Computed values

| crystal | case | functional | closest V-C distance [Å] |
|---|---|---|---|
| gaseous VHEt3⁺ | triplet, rearranged, cation of: triethylhydridovanadium | ωB97X-D3(BJ) | 2.014 |